First-principles data

Task: estimate the DFT-r2SCAN result for SrBr₂ (space group No. 225) (fixed SrCl₂ cell).
Answer: Hill-averaged shear modulus GH 15.49 GPa, VRH Young's modulus 42.94 GPa, C11 108.3 GPa, C12 40.33 GPa and C44 8.57 GPa